compound	space group	system	method	remark	result	observed
HfO2	I41/amd	on the lattice of AmO2	SCAN+rVV10	-	calculated smallest direct gap 4.464 eV	unstrained HfO2 (phase not stated): smallest direct gap = 5.9 eV
WTiSn2Se8	C2/m	+0.5% biaxial strain in the (001) plane	r²SCAN	-	calculated band gap 0.00 eV	-
Pb2BeSTe2	I4/mmm, No. 139	-	SevenNet-0 (machine-learned potential)	-	elastic constant C11 30.81 GPa; elastic constant C12 9.47 GPa; elastic constant C13 -0.76 GPa; elastic constant C33 49.93 GPa; elastic constant C44 -0.21 GPa	-
Mg3Zn2Se2Te3	Imm2, No. 44	-	r2SCANh	-	calculated band gap 2.77 eV	-
Sr3Mg2Bi4	C2/m, No. 12	-	r²SCAN	-	density 6.238 g/cm³; mean distance to the nearest neighbour 3.121 Å; lattice constant a 17.53 Å; lattice constant b 4.805 Å; lattice constant c 7.831 Å; β of the conventional cell 112.2 °	-
MoNbS4	Pmmn, No. 59	keeping the MoReS4 lattice	r2SCAN+D3(BJ)	-	density of states within about 0.4 eV of the Fermi level 0.495 states/eV per atom; shear modulus (Hill average) 34.37 GPa; Young's modulus (Hill average) 87.82 GPa; Poisson's ratio (Hill average) 0.277	-
Sn3S2Te4	P3m1, No. 156	-	r2SCAN+rVV10	-	lattice constant a 3.967 Å; lattice constant c 19.37 Å; density 5.855 g/cm³; mean distance to the nearest neighbour 2.812 Å	-
Ca3PbSe4	P4/mmm	-	HSE06	-	calculated band gap 1.69 eV	-
Ba3La3LuO9	R3, No. 146	-	r²SCAN	-	volume 18.9 Å³/atom	-
Cu2ZnTiS4	Pmn2_1, No. 31	-	PET-OMat-S+D3(BJ) (machine-learned potential)	-	volume 18.5 Å³/atom	-
Bi2PS	R-3m, No. 166	-	LDA	doubtful	density of states within about 0.2 eV of the Fermi level 0.458 states/eV per atom	-
NaHgTe	C2/m, No. 12	-	HSE06	doubtful: it relaxed to a cell whose proportions differ from the given one's by over 8%	formation energy -0.58 eV/atom	-